| Crystal | System | Functional | Remark | Adsorption energy for molecular (undissociated) adsorption, negative if favourable [eV] |
|---|---|---|---|---|
| OH-terminated amorphous SiO2 (4.1 OH nm⁻²) | (1,3-cyclohexadiene)(methylcyclopentadienyl)iridium adsorbed, slab cell with a surface area of 1.45 nm² | HSE06-D3(BJ)//r2SCAN+rVV10 | not checked against measurements; one patch of a glass that a learned potential made; the slab has a lower form | -1.19 |
| bare W(110) surface | bis(ethylcyclopentadienyl)ruthenium adsorbed on a full inhibitor layer of butanethiol (bound by BuSH → C4H9S* + ½ H2; 6.1 per nm²), slab cell with a surface area of 1.48 nm² | r2SCAN+rVV10 | not checked against measurements | -0.45 |
| TiN (100), bare | Mo(CO)6 adsorbed on a full inhibitor layer of pyrrole (bound by pyrrole → C4H4N* + ½ H2; 3.9 per nm²), slab cell with a surface area of 1.78 nm² | rev-vdW-DF2//r2SCAN+rVV10 | not checked against measurements; the inhibitors move aside, over an unknown barrier | -0.33 |
| aminated m-HfO2(001) (3.8 μ-NH2 and 3.8 μ-OH per nm²) | HfCl4 adsorbed on a full inhibitor layer of aniline (bound by aniline + NH2* → C6H6N* + NH3; 3.8 per nm²), less one molecule per cell,, slab cell with a surface area of 1.06 nm² | r2SCAN+rVV10 | not checked against measurements; the slab has a lower form | -1.96 |
| bare Ru(0001) surface | tricarbonyl(trimethylenemethane)ruthenium adsorbed on a full inhibitor layer of diethyl disulfide (bound by Et2S2 → 2 C2H5S*; 2.5 per nm²), less one molecule per cell,, slab cell with a surface area of 1.57 nm² | optB88-vdW//r2SCAN+rVV10 | not checked against measurements | -1.41 |